Simulation summary

[PBEsol] Rb2Se2O7 (C2/c), Cl substituting for O (site 1 of 4), 1 in 28: total spin moment per cell = 1 Bohr magnetons, max. atomic spin moment ms = 0.221 Bohr magnetons
[MACE-MPA-0 (machine-learned potential)] monoclinic RuBiSb (P21/c), (010) facet, slab thickness = 6.8 Å: surface energy = 0.8 J m⁻²
[PBEsol] hexagonal NbCrSi (P-62m), (10-10) facet, slab thickness = 11.4 Å: surface energy = 3.1 J m⁻²
[HSE06] BaAu2GeS2Se2 (P21212): median optical transition energy = 6.254 eV